First-principles data

When an O atom (bonded to 3 Ga; 2.56 Å from the defect) at interstitial H (charge +1; as a hydroxyl; nearest metals Ga at 2.4 Å, Ga at 2.4 Å, Ga at 2.7 Å, Ga at 2.8 Å and Ga at 3.2 Å) in amorphous In-Ga-Zn-O (In:Ga:Zn = 1:2:1) is calculated with DFT-r2SCAN (remark: such values missed their lab check; a learned potential made the glass; includes a lasting rearrangement of the glass), the electric quadrupole coupling constant C_Q of the O-17 nucleus is 4.81 MHz and the EFG asymmetry parameter η is 0.59.